- zincblende Si₀.₅Ge₀.₅, under 1.5 GPa pressure: r2SCAN meta-GGA incompressibility 92 GPa
- TiAu₃In₂ (space group #123): DFT (PBEsol) polycrystalline shear wave velocity 1.043 km/s, elastic Debye temperature θD 133.6 K
- CsNaMg₂As₂ (space group #99): DFT (PBEsol) average volume per atom 28 Å3/atom
- RuCu (space group #129): TM (remark: doubtful: the cell isn't fully relaxed) DOS near EF (about ±0.2 eV) 0.869 states/eV per atom, Fermi velocity averaged over the Fermi surface 4.259 10⁵ m/s